{"formula": "Ga5AlN5As", "sg": "P3m1", "case": "neutral vacancy on the arsenic sublattice, supercell of 48 atoms", "xc": "r2SCAN meta-GGA", "remark": "doubtful", "M_tot per cell [Bohr magnetons]": 0.250, "largest local spin magnetic moment μ_spin [Bohr magnetons]": 0.018}
{"formula": "Ti2TaGe (110)", "sg": "P4/mmm", "case": "slab thickness = 9.4 Å", "xc": "MGGAC", "average DOS within approximately ±0.2 eV of the Fermi level [states/eV per atom]": 0.856}
{"formula": "CdIrAlSn", "sg": "Cmc21", "xc": "GGA-PBEsol", "formation enthalpy [eV/atom]": -0.30}
{"formula": "Sb4STe5", "sg": "C2/m", "case": "two-dimensional structure, 2L", "xc": "HLE16", "electron affinity χ [eV]": 5.22}
{"formula": "CuAgAs2O4", "sg": "P1", "xc": "r2SCAN meta-GGA", "volume [Å^3/atom]": 16.0}
{"formula": "ZrIrAs", "sg": "P-6m2", "xc": "GGA-PBEsol", "elastic-constant Debye temperature TD [K]": 349.8}
{"formula": "KBiSTe (11-20)", "sg": "R3m", "case": "slab thickness = 4.3 Å", "xc": "HSE12", "theoretical VBM–CBM gap [eV]": 2.89}
{"formula": "Zr5TiN6", "sg": "P-3m1", "case": "hafnium incorporated on the titanium sublattice, substituted fraction x = 1/4", "xc": "BEEF-vdW", "average DOS within approximately ±0.4 eV of the Fermi level [states/eV per atom]": 0.349}
{"formula": "PdTe2", "sg": "P-3m1", "case": "N substituting for Te, 1 in 18", "xc": "r2SCAN+D3(BJ)", "substitution energy E_sub [eV]": 4.31}
{"formula": "MnFe3Ni8", "sg": "C2", "case": "zinc incorporated on the iron sublattice (next to 12 Ni), substituted fraction x = 1/12", "xc": "GGA-PBEsol", "average DOS within approximately ±0.4 eV of the Fermi level [states/eV per atom]": 0.979, "spin polarization P close to the Fermi level [%]": -35.58, "M_tot per cell [Bohr magnetons]": 61.74, "largest local spin magnetic moment μ_spin [Bohr magnetons]": 3.130}
{"formula": "double perovskite NaLaFeWO6", "case": "zirconium incorporated on the lanthanum sublattice, substituted fraction x = 1/4", "xc": "r2SCAN meta-GGA", "substitution energy E_sub [eV]": 1.76}
{"formula": "CaBiBS4", "sg": "P-1", "case": "neutral S vacancy (site 1 of 3), 28-atom cell", "xc": "HSE06+D3(BJ)", "theoretical largest energy gap near the Fermi level [eV]": 2.212, "theoretical energy gap between occupied and unoccupied states [eV]": 2.212}